Formula & System & Theory & Remark & A_iso(¹¹⁵In) [MHz] & Principal value of A(¹¹⁵In) with the smallest magnitude [MHz] & ¹¹⁵In HFCC (intermediate-magnitude principal component) [MHz] & Principal value of A(¹¹⁵In) with the largest magnitude [MHz] \\
\hline
a-InGaZnO4 (cooling rate 3 K/ps) & In atom (neighbours O at 2.07, 2.09, 2.12 and 2.26 Å; nearest metal Ga at 2.81 Å; 2.02 Å from the defect) at an O vacancy holding one H (charge 0; as H on metal; the missing O was bonded to 2 In, 1 Ga and 1 Zn; nearest metals Zn at 1.9 Å, Ga at 1.9 Å, In at 2.0 Å, In at 2.4 Å and Zn at 3.2 Å) & HSE06 on r2SCAN geometries & not checked against measurements; a learned potential made the glass; it may ionize in a larger cell; this method's Ga and In couplings were 30 to 70% too small in two measured radicals; the isotropic part lacks core polarization; this form is never the stable one in HSE06 & 1634 & 1563 & 1570 & 1768 \\